Relaxed structures from a DFT study of an O vacancy holding one H in amorphous Ga-Sn-Zn oxide (Ga:Sn:Zn = 1:2:4)

They can include metastable forms and reference structures, such as a clean host or a free molecule. Learned potentials proposed many of the starting structures, and made any amorphous part.

A periodic cell (Ga10HO94Sn20Zn40, charge +1), relaxed in r2SCAN:
165
Lattice="12.7109 0 0 0 12.7109 0 0 0 12.7109" pbc="T T T"
Zn 1.774 3.177 0.13
O 9.359 0.286 0.228
O 1.753 11.396 0.159
O 12.52 3.593 0.436
O 4.311 7.575 0.356
Ga 3.478 9.279 0.36
H 7.918 9.839 0.425
Zn 11.335 0.368 0.461
O 1.338 6.118 0.463
O 11.385 11.015 0.521
Zn 4.835 1.468 0.806
Zn 3.17 5.883 1.003
Ga 2.103 0.246 1.088
O 9.835 8.482 1.096
O 0.241 0.763 1.281
O 5.679 3.132 1.318
O 8.602 4.256 1.346
O 11.18 6.029 1.289
Sn 0.426 10.174 1.286
O 6.558 6.543 1.424
O 1.973 8.954 1.484
Sn 5.807 11.143 1.486
Zn 8.33 7.338 1.623
Zn 8.127 12.547 1.72
O 4.302 12.578 1.675
Sn 0.224 5.085 1.787
O 6.953 9.225 1.784
Ga 10.298 10.058 1.804
O 2.026 4.005 1.933
O 4.343 9.738 2.149
Sn 5.325 7.884 2.328
Sn 7.279 3.292 2.502
Ga 9.934 5.007 2.544
O 7.362 1.317 2.705
O 11.838 9.491 2.727
O 2.264 1.047 2.771
O 3.886 6.468 2.772
O 9.124 11.101 2.765
O 1.177 11.349 2.766
O 11.558 4.364 3.159
O 9.197 6.551 3.216
Sn 0.3 0.542 3.296
O 0.803 6.452 3.303
Zn 2.654 9.963 3.301
O 11.003 0.467 3.404
Ga 2.284 2.912 3.41
Zn 12.245 7.829 3.528
Zn 3.912 0.357 3.581
Zn 7.557 9.838 3.572
O 6.225 11.414 3.722
O 9.022 3.522 3.761
O 4.036 2.289 4.035
O 0.615 2.427 4.06
Zn 9.982 1.908 4.182
O 6.424 4.067 4.193
O 5.899 8.477 4.219
Sn 2.577 6.48 4.336
Zn 6.775 0.425 4.367
Zn 9.889 11.852 4.435
O 2.636 4.448 4.551
O 3.492 11.425 4.556
O 2.95 8.486 4.662
Zn 12.159 3.651 4.852
Zn 9.435 7.558 4.857
Sn 4.58 3.976 4.977
Zn 5.157 10.365 5.038
O 8.612 0.641 5.104
O 8.69 9.418 5.053
O 0.698 0.012 5.214
Zn 8.125 4.4 5.231
O 11.373 7.967 5.269
Zn 6.082 7.024 5.468
O 4.457 5.961 5.575
O 8.022 6.232 5.648
O 11 2.061 5.937
O 0.939 9.973 5.916
Zn 11.695 9.781 6.033
O 1.442 6.806 6.1
Sn 2.18 11.658 6.097
O 10.815 11.652 6.143
O 6.168 1.393 6.174
O 11.938 4.649 6.449
Zn 12.178 6.556 6.35
Sn 2.265 8.586 6.632
Sn 12.208 0.637 6.723
Ga 7.909 9.343 6.715
O 6.228 10.439 6.704
Sn 8.058 1.571 6.787
O 8.707 3.414 6.892
O 4.359 3.573 6.895
O 3.343 0.372 7.072
O 3.367 10.313 7.099
O 6.699 7.944 7.205
O 9.351 7.965 7.289
Zn 10.623 3.424 7.358
Zn 3.775 5.619 7.527
Sn 4.702 1.766 7.648
O 0.639 2.051 7.588
Sn 8.086 6.497 7.645
Zn 5.151 9 7.728
O 0.932 12.081 7.732
Zn 0.546 3.908 7.832
O 6.54 5.293 7.783
O 3.713 7.631 7.773
O 8.355 0.158 8.074
O 11.32 9.989 8.065
Sn 9.963 11.53 8.147
O 8.439 10.271 8.227
Zn 6.841 11.52 8.293
O 11.137 0.42 8.429
O 1.875 5.129 8.416
O 11.755 6.808 8.369
Zn 1.959 1.016 8.505
O 1.381 8.742 8.523
Zn 0.424 10.412 8.593
Zn 10.545 8.369 8.748
Zn 3.918 11.499 8.676
O 5.44 0.166 8.817
O 6.374 2.565 8.907
Zn 0.889 6.842 8.906
O 11.484 3.904 9.121
O 3.384 2.222 9.19
O 8.981 5.748 9.241
O 4.364 5.142 9.439
Ga 10.789 5.617 9.443
Sn 6.202 4.466 9.467
O 4.596 9.765 9.464
Zn 3.093 8.376 9.657
O 2.757 12.284 10.076
Zn 11.795 0.107 10.217
Ga 6.318 1.139 10.182
Sn 2.603 4.81 10.335
O 10.09 11.491 10.328
O 6.833 11.288 10.396
O 2.1 6.777 10.478
O 0.116 11.125 10.454
O 10.313 8.469 10.7
O 8.008 0.982 10.799
O 1.171 3.494 10.824
Zn 3.424 1.303 10.884
O 6.558 8.185 10.936
Ga 5.759 9.854 10.894
O 11.594 5.81 11.109
Ga 1.873 11.044 11.085
Zn 8.431 8.308 11.175
Sn 11.862 3.623 11.277
Zn 11.335 10.082 11.326
O 11.463 1.524 11.413
O 9.821 3.688 11.427
O 6.629 4.88 11.367
O 2.474 9.297 11.376
Sn 8.461 11.841 11.433
O 5.28 1.789 11.543
Zn 9.433 1.905 11.694
O 3.489 4.502 12.148
Zn 1.308 7.645 12.067
Zn 8.522 4.852 12.177
Zn 5.26 3.797 12.306
O 8.865 6.714 12.283
Zn 6.046 6.895 12.279
O 8.442 10.051 12.321
O 12.401 8.661 12.45
O 4.87 10.4 12.406
Sn 10.846 7.258 12.46
O 2.837 1.544 12.698

A periodic cell (Ga10HO94Sn20Zn40, charge +1), relaxed in HSE06:
165
Lattice="12.7109 0 0 0 12.7109 0 0 0 12.7109" pbc="T T T"
Zn 1.8 3.238 0.112
O 9.34 0.271 0.196
O 1.703 11.438 0.168
O 12.535 3.621 0.422
O 4.303 7.591 0.374
Ga 3.489 9.294 0.375
H 7.905 9.871 0.427
Zn 11.308 0.362 0.452
O 1.343 6.133 0.48
O 11.384 11.011 0.524
Zn 4.847 1.452 0.789
Ga 2.014 0.319 1.038
Zn 3.17 5.912 1.023
O 9.819 8.488 1.061
O 0.187 0.791 1.301
O 5.706 3.114 1.31
O 11.192 6.043 1.295
Sn 0.413 10.192 1.3
O 8.595 4.265 1.36
O 6.542 6.559 1.43
O 1.974 9.006 1.489
Sn 5.816 11.142 1.499
Zn 8.329 7.331 1.628
Zn 8.131 12.534 1.707
O 4.35 12.583 1.685
Sn 0.225 5.094 1.786
O 6.952 9.218 1.8
Ga 10.296 10.043 1.795
O 2.013 4.013 1.939
O 4.355 9.741 2.156
Sn 5.329 7.897 2.343
Sn 7.288 3.287 2.502
Ga 9.937 5.006 2.55
O 2.244 1.044 2.733
O 7.411 1.326 2.707
O 11.831 9.461 2.7
O 3.888 6.494 2.788
O 9.143 11.091 2.766
O 1.116 11.35 2.794
O 11.566 4.371 3.152
O 9.213 6.555 3.213
Sn 0.296 0.538 3.308
O 0.815 6.448 3.304
Zn 2.649 9.967 3.303
O 11.013 0.477 3.42
Ga 2.277 2.912 3.404
Zn 12.232 7.809 3.526
Zn 3.877 0.343 3.55
Zn 7.555 9.848 3.579
O 6.229 11.412 3.741
O 9.02 3.53 3.761
O 4.009 2.288 4.029
O 0.625 2.415 4.065
Zn 9.975 1.911 4.192
O 6.408 4.031 4.185
O 5.886 8.464 4.228
Sn 2.578 6.481 4.341
Zn 6.806 0.421 4.352
Zn 9.908 11.861 4.43
O 2.643 4.457 4.539
O 3.472 11.421 4.557
O 2.938 8.478 4.668
Zn 12.171 3.652 4.847
Zn 9.428 7.548 4.868
Sn 4.567 3.962 4.969
O 8.624 0.638 5.116
O 8.671 9.395 5.06
Zn 5.156 10.374 5.051
O 0.707 0.017 5.222
Zn 8.101 4.377 5.239
O 11.374 7.952 5.271
Zn 6.08 7.013 5.476
O 4.458 5.938 5.576
O 8.024 6.209 5.664
O 11.015 2.054 5.937
O 0.949 9.972 5.93
Zn 11.706 9.767 6.037
O 1.454 6.814 6.104
O 10.827 11.645 6.144
Sn 2.178 11.653 6.099
O 6.181 1.37 6.184
Zn 12.189 6.549 6.358
O 11.942 4.642 6.453
Sn 2.276 8.59 6.63
Sn 12.216 0.637 6.718
Ga 7.904 9.326 6.721
O 6.224 10.416 6.724
Sn 8.058 1.551 6.788
O 8.706 3.378 6.887
O 4.377 3.541 6.875
O 3.353 0.365 7.05
O 3.364 10.316 7.096
O 6.703 7.925 7.215
O 9.338 7.956 7.298
Zn 10.627 3.417 7.353
Zn 3.76 5.618 7.522
Sn 4.71 1.744 7.634
O 0.627 2.051 7.587
Sn 8.088 6.487 7.648
Zn 5.158 8.982 7.749
O 0.94 12.087 7.723
O 6.553 5.29 7.812
O 3.708 7.634 7.767
Zn 0.539 3.909 7.854
O 8.377 0.154 8.067
O 11.323 9.985 8.064
Sn 9.977 11.523 8.126
O 8.459 10.277 8.204
Zn 6.859 11.516 8.288
O 11.146 0.401 8.411
O 1.872 5.139 8.43
O 11.763 6.811 8.378
Zn 1.974 1.025 8.463
O 1.396 8.754 8.516
Zn 0.425 10.42 8.587
Zn 10.539 8.367 8.749
Zn 3.918 11.493 8.68
O 5.448 0.158 8.809
O 6.359 2.561 8.905
Zn 0.901 6.862 8.894
O 11.486 3.904 9.134
O 3.403 2.186 9.164
O 9.007 5.745 9.214
O 4.348 5.119 9.433
Ga 10.802 5.619 9.447
Sn 6.174 4.446 9.463
O 4.6 9.759 9.477
Zn 3.085 8.403 9.663
O 2.76 12.264 10.086
Zn 11.788 0.103 10.204
Ga 6.31 1.139 10.171
Sn 2.595 4.854 10.346
O 10.088 11.49 10.311
O 6.841 11.279 10.389
O 2.099 6.802 10.483
O 0.117 11.122 10.452
O 10.315 8.463 10.707
O 7.997 0.971 10.783
O 1.171 3.542 10.817
Zn 3.428 1.286 10.867
Ga 5.762 9.861 10.905
O 6.561 8.197 10.952
O 11.587 5.809 11.119
Ga 1.862 11.052 11.105
Zn 8.438 8.313 11.217
Sn 11.863 3.632 11.281
O 6.626 4.845 11.342
Zn 11.342 10.072 11.329
O 11.471 1.528 11.401
O 9.835 3.682 11.439
O 2.474 9.318 11.404
Sn 8.466 11.838 11.404
O 5.274 1.778 11.533
Zn 9.441 1.893 11.639
O 3.493 4.527 12.141
Zn 1.308 7.661 12.084
Zn 8.52 4.841 12.175
Zn 5.26 3.795 12.312
O 8.876 6.701 12.287
Zn 6.033 6.93 12.297
O 8.419 10.075 12.321
O 4.884 10.403 12.42
Sn 10.846 7.254 12.463
O 12.393 8.656 12.462
O 2.822 1.568 12.675

A periodic cell (Ga10HO94Sn20Zn40, charge +1), relaxed in r2SCAN:
165
Lattice="12.7109 0 0 0 12.7109 0 0 0 12.7109" pbc="T T T"
Zn 1.855 3.29 0.045
O 9.495 0.502 0.132
O 1.728 11.474 0.169
Zn 11.4 0.504 0.334
O 12.503 3.697 0.396
O 1.371 6.18 0.449
O 4.335 7.561 0.408
Ga 3.467 9.236 0.4
O 11.388 11.138 0.514
O 7.37 11.75 0.55
O 9.614 8.848 0.728
Ga 2.006 0.403 0.935
Zn 3.183 5.931 1.015
Zn 4.78 1.622 1.139
O 0.238 0.919 1.243
O 5.748 3.199 1.311
Sn 0.375 10.199 1.278
O 8.647 4.302 1.385
O 11.346 6.429 1.456
O 6.605 6.565 1.514
Zn 8.334 7.518 1.534
O 1.942 9.014 1.516
Sn 5.792 10.967 1.548
O 4.608 12.586 1.734
Zn 8.544 0.086 1.802
Sn 0.246 5.143 1.755
Ga 10.265 10.167 1.764
O 2.044 4.011 1.869
O 6.898 9.228 1.888
O 4.293 9.674 2.215
Sn 5.322 7.841 2.417
Sn 7.333 3.336 2.542
Ga 9.885 5.076 2.64
O 11.733 9.399 2.594
O 2.308 0.973 2.671
O 7.445 1.363 2.703
O 3.88 6.43 2.817
O 9.175 11.185 2.832
O 1.009 11.329 2.827
O 11.543 4.427 3.1
O 9.288 6.741 3.161
Sn 0.283 0.538 3.268
Ga 2.304 2.903 3.325
O 0.792 6.425 3.319
Zn 11.924 7.604 3.254
Zn 2.561 9.918 3.331
O 10.977 0.558 3.377
Zn 3.909 0.291 3.57
Zn 7.659 9.859 3.578
O 6.312 11.391 3.621
O 9.042 3.62 3.814
O 4.068 2.299 3.855
O 0.638 2.434 3.943
O 6.419 4.037 4.219
Zn 6.862 0.404 4.342
Zn 9.96 1.965 4.295
O 5.876 8.443 4.3
Sn 2.534 6.461 4.358
O 2.618 4.412 4.529
O 3.509 11.362 4.528
Zn 9.918 11.953 4.488
O 2.961 8.461 4.673
Zn 12.204 3.662 4.779
Sn 4.553 3.929 4.959
Zn 9.434 7.537 4.95
Zn 5.194 10.309 4.982
O 8.71 9.406 5.063
O 0.719 0.053 5.197
O 8.63 0.723 5.202
O 11.402 7.954 5.166
Zn 8.064 4.315 5.346
Zn 6.064 6.971 5.513
O 4.451 5.903 5.606
O 7.957 6.167 5.67
O 11.141 2.107 5.894
Zn 11.729 9.759 5.941
O 0.975 9.985 5.903
O 6.122 1.298 6.011
O 1.466 6.809 6.145
O 10.87 11.648 6.129
Sn 2.194 11.671 6.08
Zn 12.191 6.579 6.275
O 12.001 4.663 6.39
Sn 2.3 8.606 6.635
Sn 12.237 0.636 6.734
Ga 7.898 9.273 6.695
O 6.245 10.348 6.675
O 3.221 0.523 6.843
Sn 7.887 1.589 6.945
O 8.792 3.345 6.896
O 4.361 3.487 6.86
O 3.38 10.359 7.143
O 9.379 7.845 7.165
Zn 10.696 3.427 7.322
O 6.709 7.866 7.286
Sn 4.715 1.637 7.529
Zn 3.788 5.597 7.519
O 0.593 2.057 7.704
Sn 8.079 6.436 7.688
Zn 5.171 8.979 7.742
O 0.943 12.091 7.725
Zn 0.586 3.93 7.774
O 3.736 7.636 7.759
O 8.348 0.04 8.028
O 6.743 5.064 7.986
O 11.341 9.988 8.027
Sn 9.961 11.501 8.122
O 8.511 10.148 8.197
O 11.794 6.858 8.32
Zn 6.898 11.397 8.333
O 11.107 0.405 8.409
O 1.906 5.131 8.399
Zn 1.995 1.014 8.489
O 6.533 2.319 8.528
O 1.427 8.775 8.53
Zn 0.432 10.421 8.577
Zn 10.517 8.388 8.662
O 5.436 12.697 8.681
Zn 0.936 6.858 8.817
Zn 3.947 11.377 8.782
O 11.476 4.028 9.103
O 3.512 2.034 9.183
O 4.394 5.114 9.379
O 9.051 6.195 9.437
Ga 10.851 5.75 9.483
O 4.664 9.665 9.541
Sn 6.136 4.188 9.594
Zn 3.119 8.378 9.674
Ga 6.195 1.115 10.137
O 2.728 12.209 10.066
Zn 11.809 0.127 10.174
Sn 2.657 4.867 10.322
O 2.109 6.81 10.441
O 7.031 11.045 10.402
O 0.087 11.138 10.439
O 10.03 11.524 10.406
O 7.924 0.997 10.735
O 10.305 8.482 10.65
O 1.22 3.559 10.825
Zn 8.482 7.739 10.786
Zn 3.66 1.108 10.883
O 5.639 2.765 10.901
Ga 5.841 9.775 10.972
O 6.681 8.16 11.062
Ga 1.825 11.019 11.106
Sn 11.882 3.697 11.229
O 11.644 5.9 11.156
H 5.193 0.348 11.274
O 11.523 1.622 11.281
O 9.824 3.763 11.337
Zn 11.254 10.145 11.299
O 6.688 5.147 11.381
O 2.473 9.3 11.427
Zn 9.425 1.967 11.456
Sn 8.389 11.948 11.536
Zn 1.268 7.661 12.011
O 3.514 4.6 12.161
Zn 8.509 4.836 12.201
Zn 6.068 6.86 12.338
Zn 5.343 4.043 12.385
O 8.975 6.669 12.391
O 12.418 8.776 12.397
Sn 10.859 7.403 12.467
O 4.912 10.33 12.472
O 3.032 1.612 12.671

A periodic cell (Ga10HO94Sn20Zn40, charge +1), relaxed in HSE06:
165
Lattice="12.7109 0 0 0 12.7109 0 0 0 12.7109" pbc="T T T"
Zn 1.858 3.324 0.039
O 9.483 0.5 0.118
O 1.681 11.506 0.157
Zn 11.387 0.506 0.335
O 12.505 3.727 0.387
O 4.334 7.572 0.414
Ga 3.478 9.245 0.402
O 1.379 6.19 0.457
O 11.386 11.139 0.518
O 7.379 11.726 0.536
O 9.627 8.832 0.745
Ga 1.954 0.432 0.92
Zn 3.184 5.949 1.025
Zn 4.756 1.598 1.081
O 0.207 0.945 1.264
O 5.759 3.159 1.298
Sn 0.371 10.219 1.28
O 8.622 4.29 1.409
O 11.381 6.465 1.454
O 6.596 6.586 1.514
Zn 8.351 7.489 1.545
O 1.947 9.059 1.509
Sn 5.803 10.96 1.549
O 4.65 12.581 1.745
Zn 8.539 0.07 1.787
Sn 0.243 5.16 1.75
Ga 10.275 10.16 1.763
O 2.026 4.017 1.872
O 6.894 9.235 1.895
O 4.304 9.674 2.211
Sn 5.325 7.851 2.416
Sn 7.317 3.311 2.545
O 2.302 0.984 2.646
O 11.747 9.411 2.591
O 7.48 1.359 2.72
Ga 9.862 5.031 2.677
O 3.882 6.455 2.824
O 9.19 11.18 2.83
O 0.993 11.354 2.817
O 11.544 4.433 3.089
O 9.298 6.707 3.167
Zn 11.923 7.603 3.241
Sn 0.284 0.547 3.276
Ga 2.301 2.91 3.322
O 0.803 6.421 3.318
Zn 2.568 9.919 3.326
O 10.989 0.565 3.393
Zn 3.889 0.285 3.545
Zn 7.666 9.873 3.576
O 6.316 11.386 3.625
O 9.027 3.607 3.823
O 4.045 2.304 3.867
O 0.651 2.428 3.956
O 6.4 4.011 4.208
Zn 6.883 0.393 4.348
Zn 9.949 1.953 4.321
O 5.861 8.43 4.296
Sn 2.535 6.466 4.353
O 2.626 4.429 4.517
O 3.497 11.362 4.527
Zn 9.936 11.96 4.484
O 2.949 8.455 4.675
Zn 12.211 3.665 4.774
Sn 4.54 3.924 4.958
Zn 9.433 7.524 4.955
Zn 5.198 10.307 4.98
O 8.69 9.376 5.061
O 0.725 0.052 5.198
O 8.634 0.708 5.228
O 11.403 7.94 5.162
Zn 8.037 4.298 5.354
Zn 6.065 6.963 5.511
O 4.455 5.885 5.61
O 7.955 6.146 5.693
O 11.154 2.098 5.898
Zn 11.74 9.748 5.939
O 0.984 9.984 5.906
O 6.133 1.278 6.024
O 1.478 6.815 6.141
O 10.879 11.642 6.13
Sn 2.196 11.666 6.077
Zn 12.204 6.573 6.278
O 11.999 4.656 6.393
Sn 2.305 8.61 6.63
Sn 12.248 0.634 6.729
Ga 7.893 9.263 6.696
O 6.243 10.334 6.684
O 3.24 0.503 6.837
O 4.37 3.461 6.844
O 8.787 3.311 6.885
Sn 7.881 1.573 6.956
O 3.376 10.357 7.132
O 9.366 7.841 7.17
Zn 10.693 3.419 7.318
O 6.708 7.855 7.29
Sn 4.724 1.625 7.521
Zn 3.767 5.603 7.516
O 0.588 2.054 7.699
Sn 8.075 6.44 7.696
O 0.949 12.094 7.708
Zn 0.575 3.932 7.794
O 3.727 7.642 7.752
Zn 5.173 8.969 7.753
O 8.366 0.045 8.037
O 6.777 5.055 8.028
O 11.337 9.987 8.025
Sn 9.97 11.499 8.1
O 8.525 10.159 8.173
O 11.796 6.857 8.328
Zn 6.912 11.398 8.332
O 11.117 0.387 8.392
O 1.899 5.138 8.414
Zn 2.007 1.021 8.453
O 6.526 2.321 8.523
O 1.433 8.785 8.517
Zn 0.427 10.429 8.567
Zn 10.513 8.386 8.662
O 5.446 12.698 8.678
Zn 0.941 6.875 8.813
Zn 3.953 11.378 8.773
O 11.467 4.032 9.116
O 3.53 2.008 9.163
O 4.379 5.099 9.376
O 9.065 6.216 9.425
Ga 10.856 5.756 9.492
O 4.671 9.667 9.546
Sn 6.117 4.19 9.603
Zn 3.111 8.401 9.673
Ga 6.193 1.127 10.12
O 2.724 12.188 10.062
Zn 11.787 0.128 10.169
Sn 2.649 4.901 10.332
O 2.108 6.829 10.445
O 7.041 11.042 10.403
O 0.082 11.139 10.43
O 10.017 11.53 10.41
O 7.914 1.003 10.734
O 10.312 8.48 10.663
O 1.215 3.602 10.824
Zn 8.491 7.728 10.804
Zn 3.644 1.083 10.865
O 5.637 2.769 10.892
Ga 5.848 9.781 10.974
O 6.689 8.171 11.067
Ga 1.81 11.022 11.11
Sn 11.877 3.708 11.234
O 11.636 5.903 11.165
H 5.197 0.355 11.274
O 11.531 1.631 11.279
Zn 11.252 10.149 11.299
Zn 9.434 1.964 11.44
O 9.831 3.761 11.354
O 6.68 5.143 11.381
O 2.476 9.317 11.438
Sn 8.382 11.963 11.525
Zn 1.27 7.677 12.027
O 3.517 4.615 12.154
Zn 8.511 4.834 12.216
Zn 6.067 6.875 12.337
Zn 5.344 4.035 12.387
O 8.994 6.662 12.403
O 12.416 8.786 12.407
Sn 10.867 7.411 12.473
O 4.925 10.33 12.478
O 3.009 1.609 12.653

A periodic cell (Ga10HO94Sn20Zn40, charge +1), relaxed in r2SCAN:
165
Lattice="12.7109 0 0 0 12.7109 0 0 0 12.7109" pbc="T T T"
Zn 1.877 3.277 0.049
Zn 11.421 0.42 0.219
O 9.469 0.547 0.22
O 8.422 10.629 0.157
O 1.65 11.448 0.203
O 12.551 3.65 0.357
O 11.329 11.087 0.425
O 1.374 6.138 0.459
O 4.35 7.585 0.46
Ga 3.427 9.241 0.454
Zn 4.939 1.348 0.551
Ga 1.907 0.406 0.905
O 9.626 8.523 0.881
Zn 3.188 5.919 1.006
O 5.787 2.964 1.183
O 0.151 0.89 1.272
Sn 0.234 10.107 1.316
O 8.59 4.275 1.363
O 11.289 6.239 1.363
O 1.868 8.992 1.523
Ga 9.985 10.178 1.531
O 6.592 6.555 1.575
Zn 8.435 7.12 1.649
Sn 0.24 5.088 1.751
Sn 5.682 10.895 1.761
O 4.829 12.658 1.816
O 2.028 3.963 1.892
O 6.826 9.259 1.938
Zn 9.113 0.265 2.098
O 4.192 9.632 2.295
Sn 7.292 3.213 2.482
Sn 5.275 7.801 2.465
O 11.504 9.381 2.524
O 2.273 0.888 2.645
Ga 9.918 4.889 2.627
O 7.569 1.256 2.702
O 3.828 6.393 2.829
O 9.101 11.139 2.864
O 0.874 11.245 2.865
O 11.572 4.255 3.062
Zn 11.645 7.554 3.184
Sn 0.227 0.472 3.265
O 10.855 0.507 3.344
Ga 2.266 2.844 3.336
O 0.656 6.423 3.307
O 9.488 6.596 3.261
Zn 2.44 9.896 3.369
Zn 3.913 0.326 3.545
Zn 7.609 9.782 3.669
O 9.006 3.538 3.785
O 6.263 11.322 3.764
O 0.618 2.344 3.973
O 3.969 2.263 3.967
O 6.367 3.967 4.148
Zn 6.878 0.357 4.339
Sn 2.412 6.443 4.323
O 5.848 8.426 4.336
Zn 9.907 1.918 4.393
O 2.55 4.408 4.527
O 3.461 11.376 4.51
Zn 9.87 11.78 4.54
O 2.901 8.422 4.664
Zn 12.216 3.626 4.796
Sn 4.501 3.94 4.948
Zn 9.409 7.491 5.051
O 8.684 9.368 5.146
Zn 5.112 10.314 5.132
O 11.35 7.928 5.194
O 0.695 12.706 5.189
O 8.623 0.627 5.252
Zn 8.012 4.323 5.267
O 4.428 5.884 5.616
Zn 6.022 6.969 5.578
O 7.944 6.16 5.684
O 11.145 2.087 5.892
O 0.954 9.938 5.943
O 6.106 1.249 6.032
Zn 11.704 9.689 5.995
O 1.429 6.776 6.147
Sn 2.171 11.62 6.08
O 10.874 11.602 6.143
Zn 12.157 6.566 6.299
O 11.979 4.643 6.395
Sn 2.293 8.548 6.648
Sn 12.258 0.632 6.724
O 8.768 3.323 6.801
O 4.308 3.462 6.847
Ga 7.887 9.246 6.8
O 6.232 10.35 6.777
Sn 7.874 1.571 6.947
O 3.311 0.322 7.011
O 3.411 10.286 7.074
Zn 10.652 3.422 7.312
O 6.683 7.84 7.319
O 9.316 7.838 7.303
Sn 4.713 1.648 7.546
Zn 3.788 5.578 7.534
O 0.69 2.037 7.604
Sn 8.047 6.364 7.722
O 0.934 12.059 7.728
Zn 0.596 3.907 7.777
O 3.73 7.611 7.797
Zn 5.174 8.945 7.835
O 6.56 5.113 7.917
O 8.347 0.071 8.099
O 11.299 9.935 8.067
Sn 9.97 11.508 8.115
O 11.753 6.878 8.34
O 8.494 10.183 8.268
O 11.116 0.436 8.364
O 1.875 5.15 8.418
Zn 6.883 11.42 8.395
Zn 1.996 0.977 8.508
O 6.572 2.353 8.507
O 1.434 8.757 8.548
Zn 0.405 10.377 8.564
Zn 3.925 11.412 8.693
O 5.433 0.062 8.807
Zn 10.394 8.388 8.824
Zn 0.887 6.859 8.872
O 11.563 3.915 9.075
O 3.49 2.063 9.174
O 9.061 5.61 9.218
O 4.36 5.11 9.405
Ga 10.854 5.629 9.377
Sn 6.126 4.232 9.578
O 4.639 9.723 9.586
Zn 3.108 8.383 9.703
Zn 11.845 0.116 10.11
Ga 6.309 1.166 10.104
O 2.754 12.194 10.08
Sn 2.633 4.873 10.336
O 10.125 11.562 10.299
O 0.127 11.12 10.423
O 2.096 6.817 10.477
O 6.92 11.267 10.467
O 7.964 1.046 10.846
Zn 3.63 1.117 10.837
O 1.252 3.509 10.798
O 10.201 8.551 10.78
O 5.651 2.761 10.853
Ga 5.779 9.935 11.048
O 11.666 5.846 11.053
Ga 1.843 11.019 11.141
Sn 11.926 3.643 11.195
O 11.548 1.571 11.268
O 6.706 8.39 11.273
Zn 11.334 10.105 11.26
O 9.886 3.762 11.387
O 6.62 5.163 11.39
O 2.498 9.301 11.465
Sn 8.541 11.951 11.464
H 5.192 0.547 11.642
Zn 9.423 2.023 11.645
Zn 8.458 8.745 11.91
Zn 8.483 4.831 12.093
Zn 1.27 7.652 12.061
O 3.508 4.581 12.178
Zn 6.138 6.912 12.345
Zn 5.333 4.025 12.401
O 8.902 6.627 12.359
Sn 10.837 7.236 12.377
O 12.375 8.679 12.407
O 2.94 1.561 12.616
O 4.87 10.451 12.596
